Zn8SeTe7 [P3m1], -3% biaxial strain in the (10-10) plane / GW (G0W0@r²SCAN) / computed smallest direct gap 1.750 eV
CsGeTlCl$_{6}$ [P312] / DFT (r2SCAN) / computed smallest direct gap 1.974 eV